crystal & space group & method & result \\
\hline
As$_{15}$Ge$_{8}$NaSeZn$_{7}$ & P1 & r2SCAN meta-GGA & calculated band gap 0.57 eV \\
B$_{4}$Fe$_{4}$Ga & P$\bar{4}$m2 & r2SCAN meta-GGA & maximum local moment m$_{max}$ 2.23 μB; saturation magnetization 1.11 T; absolute value of the spin polarization at E$_{F}$ 23 %; FM stabilisation energy against the most favourable competing order 27 meV per magnetic atom \\
Ag$_{9}$Ga$_{2}$Pt$_{7}$ & P3m1 & r2SCAN meta-GGA & shear modulus of elasticity 44 GPa; E 119 GPa \\
B$_{8}$Ca$_{23}$HgO$_{24}$Sb$_{8}$ & P3m1 & r2SCANh & magnetic moment 0.00 Bohr magnetons per atom \\